DFT results

| Compound | Symmetry | System | Method | Remark | Result |
|---|---|---|---|---|---|
| 3C-SiC | F-43m | Au on Si's site, 3C polytype, charge +1, spin 1, about C1 symmetry, nucleus: Si with 4 C at 1.87 to 1.88 Å, 1.87 Å from the atom with the most spin | HSE | the ground state is unsure | N↑ − N↓ in the atom's Voronoi cell 0.007 electrons; s-orbital spin population in the atom's PAW sphere -0.002 electrons; PAW-sphere p spin population of the atom -0.005 electrons; d-orbital spin population in the atom's PAW sphere 0.008 electrons |
| polar orthorhombic hafnia | Pca21 | pair made of tantalum substituting for hafnium and yttrium substituting for hafnium, charge -1, spin 1/2, about C1 symmetry, nucleus: O with 3 Hf at 2.13 to 2.25 Å and 1 Ta at 2.14 Å, 2.14 Å from the atom with the most spin | r2SCAN on HSE06 geometries | the electron may be partly the host's own | N↑ − N↓ in the atom's Voronoi cell 0.039 electrons |
| hexagonal lanthana | P-3m1 | pair made of fluorine substituting for oxygen and a missing oxygen atom, charge -1, spin 1, on the O site with 6 La at a mean 2.73 Å and the O site with 4 La at a mean 2.39 Å, about Cs symmetry, nucleus: La with 7 O at 2.36 to 2.78 Å, 5.37 Å from the atom with the most spin, mean of 2 alike | DD-PBE0 on HSE06 geometries | - | N↑ − N↓ in the atom's Voronoi cell 0.021 electrons |
| diamond-cubic germanium | - | mercury substitutional, at the measured lattice, charge -1, spin 1/2, about Cs symmetry, nucleus: Hg with 4 Ge at 2.50 to 2.59 Å, part of the defect, 2.59 Å from the atom with the most spin | r2SCAN on HSE06 geometries | probably depends on the cell's size; sensitive to the k-mesh | N↑ − N↓ in the atom's Voronoi cell 0.091 electrons |
| HfZrO4 (HZO) | Pc | pair made of strontium substituting for hafnium and tungsten substituting for hafnium, polar orthorhombic phase, Hf and Zr in alternate (001) planes, charge -2, spin 1, about C1 symmetry, nucleus: W with 7 O at 2.00 to 2.20 Å, part of the defect and with the most spin | HSE | - | N↑ − N↓ in the atom's Voronoi cell 1.507 electrons; s-orbital spin population in the atom's PAW sphere 0.069 electrons; PAW-sphere p spin population of the atom 0.005 electrons; d-orbital spin population in the atom's PAW sphere 1.441 electrons; atomic f spin population ρf (PAW sphere) 0.001 electrons |
| monoclinic ZrO2 | P21/c | F on O's site next to Nb on Zr's site, charge 0, spin 1, on the O site with 3 Zr at a mean 2.09 Å, about C1 symmetry, nucleus: Zr with 7 O at 2.06 to 2.27 Å, 3.38 Å from the atom with the most spin | DD-PBE0 on HSE06 geometries | - | N↑ − N↓ in the atom's Voronoi cell 0.010 electrons |
| alpha-aluminum oxide | R-3c | pair made of chlorine substituting for oxygen and silicon substituting for aluminum, charge -1, spin 1/2, about C1 symmetry, nucleus: Cl with 3 Al at 2.13 to 2.22 Å, part of the defect, 2.71 Å from the atom with the most spin | r2SCAN on HSE06 geometries | - | N↑ − N↓ in the atom's Voronoi cell 0.073 electrons |
| zinc-blende SiGe | - | silver substituting for silicon, an ordered alloy, charge 0, spin 1/2, about Cs symmetry, nucleus: Ag with 4 Ge at 2.47 to 2.54 Å, part of the defect, 2.53 Å from the atom with the most spin | DD-PBE0 on HSE06 geometries | not the lowest state that a search found; not HSE06's ground state; may be spin-contaminated; sensitive to the k-mesh | N↑ − N↓ in the atom's Voronoi cell 0.129 electrons |